Calculated properties

| Formula | Space group | Case | Method | Remark | Electron affinity [eV] |
|---|---|---|---|---|---|
| tetragonal RbK2OsO4 | I-4m2, No. 119 | (100)-oriented surface, t_film = 6.3 Å | r2SCAN meta-GGA | - | 2.8 |
| monoclinic HfZrSe3Te | C2/m, No. 12 | free-standing 2D crystal, 2-layer slab | r2SCAN+D3(BJ) | doubtful: the cells may differ in a second way, such as a distortion that only some of them made, so their differences needn't come from the stated change | 5.1 |
| GaAl4P4As | Imm2 | (100) surface, 7.8 Å film | DFT (PBEsol) | - | 4.4 |
| orthorhombic Cd4HgS4Se | Imm2, No. 44 | (010)-oriented surface, t_film = 4.2 Å | PBEsol+D3(BJ) | - | 3.6 |
| orthorhombic Al2SSe2 | Imm2, No. 44 | (110)-oriented surface, t_film = 10.8 Å | r2SCAN meta-GGA | - | 3.9 |
| monoclinic Nb2Sn3S7Se3 | Cm, No. 8 | free-standing 2D crystal, 1L | r2SCAN+D3(BJ) | - | 5.6 |
| hexagonal Ta3AsP2 | P-6m2, No. 187 | (11-20)-oriented surface, t_film = 6.6 Å | HISS | - | 4.3 |
| tetragonal In2Ga2AlAs5 | I-4m2, No. 119 | (100)-oriented surface, t_film = 4.1 Å | HSE06 hybrid DFT | - | 3.6 |